compound, space group, system, functional, remark, result
AlNb₂Ru₄Ti, "R-3m, #166", +2% (0001) biaxial strain, DFT (LDA), -, density of states within about 0.2 eV of the Fermi level 0.529 states/eV per atom
Sn, "R-3m, #166", -, SOGGA, -, density of states within about 0.2 eV of the Fermi level 0.533 states/eV per atom; mean Fermi velocity 12.77 10⁵ m/s
Sc₆SeTe, "Amm2, #38", -, AM05, -, density of states within about 0.2 eV of the Fermi level 1.167 states/eV per atom
Ag₄Co₂NbTa, "P-4m2, #115", -, DFT-HSE06, -, density of states within about 0.2 eV of the Fermi level 0.480 states/eV per atom
Ba₂Bi₅Sn, "I4mm, #107", at the lattice parameters of Ba₂AlBi₅, DFT-r2SCAN, -, density of states within about 0.2 eV of the Fermi level 0.413 states/eV per atom; shear modulus (Hill average) 14.76 GPa; Young's modulus (Hill average) 39.15 GPa; elastic constant C11 72.47 GPa; elastic constant C12 27.24 GPa; elastic constant C13 26.86 GPa
BaIrRhSn₂, "I-4m2, #119", -, WC, -, density of states within about 0.2 eV of the Fermi level 0.446 states/eV per atom
Mg3Lu4Al, P4/mmm, -1.2% biaxial strain in the (001) plane, AM05, -, density of states within about 0.2 eV of the Fermi level 0.830 states/eV per atom
Si5C2Sn3, Cm, -1% uniaxial strain along [010], DFT-PBEsol, -, density of states within about 0.2 eV of the Fermi level 0.188 states/eV per atom
Pt₂U, "Cmcm, #63", -, rVV10, -, density of states within about 0.2 eV of the Fermi level 1.913 states/eV per atom; spin polarisation near the Fermi level 59.48 %; largest spin moment on one atom 1.192 μB
Cd2Zn3Ga3, R32, -, DFT-r2SCAN, doubtful, density of states within about 0.2 eV of the Fermi level 0.325 states/eV per atom
Ba2IrRhNb2F2, P-4m2, -, DFT-r2SCAN, -, density of states within about 0.2 eV of the Fermi level 0.914 states/eV per atom
IrSi, "Pmmn, #59", -, DFT-HSE06, -, density of states within about 0.2 eV of the Fermi level 0.297 states/eV per atom; mean Fermi velocity 7.407 10⁵ m/s
Nb3W3Ga2, R32, +1.5% biaxial strain in the (11-20) plane, DFT-r2SCAN, -, density of states within about 0.2 eV of the Fermi level 0.971 states/eV per atom
AgInAl5, P4/mmm, on the lattice of AgInGa5, r²SCAN+SOC, -, density of states within about 0.2 eV of the Fermi level 0.349 states/eV per atom
IrTa₂, "I4/mmm, #139", uniaxial [001] strain of +2%, DFT (LDA), -, density of states within about 0.2 eV of the Fermi level 0.909 states/eV per atom; mean Fermi velocity 4.010 10⁵ m/s
NiSi₄TiW₂, "Pm, #6", -, DFT-PBEsol, -, density of states within about 0.2 eV of the Fermi level 0.671 states/eV per atom
CrRh₃, "Pm-3m, #221", uniaxial [111] strain of +2.4%, LAK, -, density of states within about 0.2 eV of the Fermi level 1.004 states/eV per atom; mean Fermi velocity 4.978 10⁵ m/s; spin polarisation near the Fermi level 23.48 %; largest spin moment on one atom 3.065 μB
K3MoTe4, I-43m, -, v2-sregTM, -, density of states within about 0.2 eV of the Fermi level 0.442 states/eV per atom; spin polarisation near the Fermi level 99.24 %; largest spin moment on one atom 0.866 μB
HgPd₂Pt₅, "I4/mmm, #139", -, DFT-PBEsol, -, density of states within about 0.2 eV of the Fermi level 1.298 states/eV per atom
Co₃Mo, "I4/mmm, #139", at the lattice parameters of MoPt₃, DFT (LDA), -, density of states within about 0.2 eV of the Fermi level 1.574 states/eV per atom; mean Fermi velocity 2.043 10⁵ m/s; spin polarisation near the Fermi level -44.64 %; largest spin moment on one atom 1.204 μB
TiSn2S2Te2Se2, C2/m, -2% biaxial strain in the (100) plane, HSE06+D3(BJ), -, density of states within about 0.2 eV of the Fermi level 0.174 states/eV per atom
Hf₃PdSb₂Zr₃, "P-62m, #189", "under biaxial strain of +4.5% in the (0001) plane, other dimensions fixed", DFT-PBEsol, -, "density of states within about 0.2 eV of the Fermi level 0.579 states/eV per atom; energy relative to the unstrained cell 75.40 meV/atom; mean in-plane stress, positive in tension 11.58 GPa"
In₃Pd₂, "P-3m1, #164", -2.4% (0001) biaxial strain, DFT-PBEsol, -, "density of states within about 0.2 eV of the Fermi level 0.269 states/eV per atom; mean in-plane stress, positive in tension -5.274 GPa"
InLa₂Pt₄Si₃, "P-4m2, #115", -, rSCAN, doubtful, density of states within about 0.2 eV of the Fermi level 0.460 states/eV per atom